| Crystal | Symmetry | Theory | Result |
|---|---|---|---|
| MgOs2O6 | Pnn2 | HSE06 | net magnetization 0.00 μB/atom |
| FeSiO4 | Cmcm | r2SCAN+U | calculated E_gap 0.00 eV |